LDA run on rutile TiO2 supercell (8 formula units) with 5 Sn substituting for Ti, one quasi-random cell, stress-free, space group Imm2, the ideal rutile cell's axes a ≤ b (remark: not checked against measurements; undoped rutile TiO2 comes out much too soft; includes local shifts around the defects) finished: average Ti polar off-centering along a = 0.046 Å, average b-axis polar displacement of titanium atoms = 0.046 Å, average polar displacement of Ti along c = 0.000 Å
ωB97M-V//ωB97X-D3(BJ) run on gas-phase dissociation Mn(O2CH)⁺ → Mn + O2CH⁺ (rearranged) (remark: not checked against measurements) finished: dissociation energy D_0 = 3.86 eV
HSE06 on r2SCAN+rVV10 geometries run on BaZrO3 in its ilmenite form, stress-free (remark: not checked against measurements; the ilmenite-type cell's phonons weren't tested) finished: energy relative to perovskite = 542.2 meV per formula unit
scalar-relativistic MP2 run on an isolated pair of neutral Cl and Ba atoms, lowest electronic state found, relative to the separate atoms (remark: not checked against measurements) finished: interatomic potential energy U(r) at r = 0.9 Å = 258.4 eV, interatomic potential energy U(r) at r = 1 Å = 178.5 eV, interatomic potential energy U(r) at r = 1.1 Å = 123.8 eV, interatomic potential energy U(r) at r = 1.2 Å = 84.55 eV, interatomic potential energy U(r) at r = 1.3 Å = 57.57 eV, interatomic potential energy U(r) at r = 1.4 Å = 39.16 eV
r2SCAN run on underdense amorphous InGaZnO4 of density 5.53 g/cm³, Ga atom (bonded to 5 O; to 4 O without the defect; 2.44 Å from the defect) at interstitial H (charge +1; as a hydroxyl; nearest metals Ga at 2.4 Å, In at 2.7 Å, Ga at 2.8 Å, Zn at 2.9 Å and In at 3.5 Å) (remark: not checked against measurements; a learned potential made the glass; without the cell's charged background, about 0.2 eV higher per unit of positive charge; with the core hole its sign may differ) finished: initial-state Ga 1s core-level shift (CLS) from the mean Ga binding energy in the defect-free film = 0.34 eV, change in the atom's initial-state Ga 1s binding energy on introducing the defect = 0.50 eV
one-shot HSE06 on r2SCAN+rVV10 orbitals and geometries run on free-standing (0001) film of 8 cation layers cut from layered hexagonal (P63/mmc) ZnO, indexed on a 3.4 × 3.4 × 4.4 Å cell, bare (remark: this method missed its lab check; the k-mesh can miss a band edge) finished: ionization energy from the bulk VBM averaged over both surfaces = 6.69 eV
r2SCAN run on a-InGaZnO (In:Ga:Zn = 1:1:4), Zn atom (bonded to 3 O; to 4 O without the defect; 1.52 Å from the defect) at an O vacancy (charge 0; the missing O was bonded to 1 Ga and 3 Zn; nearest metals Zn at 1.5 Å, Ga at 1.6 Å, Zn at 2.2 Å, Zn at 2.6 Å and Zn at 2.8 Å) (remark: such values missed their lab check; a learned potential made the glass; includes a lasting rearrangement of the glass) finished: C_Q (e²qQ/h) of ⁶⁷Zn = 24.5 MHz, electric-field-gradient (EFG) asymmetry η = 0.35
ωB97X-D3(BJ) run on vapor-phase conversion of SiCl4 and SiH2I2 into SiCl3I and SiH2ClI by exchange of ligands finished: new Si–I bond length in the first product = 2.39 Å, Mayer bond order between the newly bonded Si and I atoms in the first product = 1.24, net atomic charge of Si in the first product by Hirshfeld partitioning = 0.29 e, r_Si–Cl (new bond in product 2) = 2.04 Å, MBO(Si–Cl) for the new bond in the second product = 1.18, Hirshfeld charge of the silicon atom in the second product = 0.30 e